formula & space group & functional & adsorption energy of H₂O calculated with the r²SCAN functional [eV] \\
\hline
(010)-oriented Ni₇Co₄Fe surface & P1̄ & r²SCAN & -0.84 \\
(0001)-oriented Hg₆BaK surface & P6̄m2 & r²SCAN & -0.66 \\